SnSi7C2 (space group Cm), neutral C vacancy (next to 2 Si), 30-atom cell, from the pure elements; DFT-HSE06 (remark: doubtful: it includes the strain energy of another functional's geometry); defect formation energy 1.6 eV
L12 AuCu3 (space group Pm-3m), Mg substituting for Cu, 16.7% Mg; DFT-r2SCAN; density of states within about 0.4 eV of the Fermi level 0.293 states/eV per atom
(11-20)-oriented Mg2SeTe surface (space group R-3m), 10.0 Å thin film; DFT-PBEsol; ionization energy 4.7 eV
(11-20)-oriented CdAlAsSe surface (space group R3m), 6.2 Å thin film; DFT-HSE06; calculated band gap 1.8 eV
thortveitite (Sc2Si2O7) (space group C2/m); DFT-PBEsol; mean electronic relative permittivity 3.596; long-wavelength refractive index (mean over directions) 1.896; vs experiment: refractive index = 1.809 (thortveitite, single crystal, at 589 nm, greatest principal value)
Pb6STe4Se (space group Cm); DFT-HSE06 (remark: doubtful: the cells may differ in a second way, such as a distortion that only some of them made, so their differences needn't come from the stated change); density 7.979 g/cm³; mean distance to the nearest neighbour 3.081 Å; lattice constant c 7.822 Å
MnFe5Co2Ni2 (space group P4mm); DFT-PBEsol (remark: doubtful); density of states within about 0.4 eV of the Fermi level 1.254 states/eV per atom; spin polarisation near the Fermi level 3.57 %; largest spin moment on one atom 2.419 μB
(10-10)-oriented Hf2Mn3Fe surface (space group P63/mmc), 8.3 Å thin film; PET-OMat-S (machine-learned potential); surface energy 2.3 J/m2
In2AlAsSb2 (space group I-4m2); DFT-HSE06; calculated smallest direct gap 0.723 eV
Ti4Ga2Sn3Ge3 (space group Cm); DFT-r2SCAN; volume 18 Å³/atom
HfSn2Se6 (space group P-31m), two-dimensional crystal, 2-layer slab; HSE06+D3 (remark: doubtful: two programs disagree under rev-vdW-DF2); cleavage energy 0.2 J/m2
(001)-oriented Ti2Ta2Zn surface (space group Fmmm), 11.0 Å thin film; DFT-HSE06; work function 5.2 eV